1. ZrNi₄Au₄ (space group I4/mmm): PET-OMat-S (machine-learned potential) bulk modulus B 163 GPa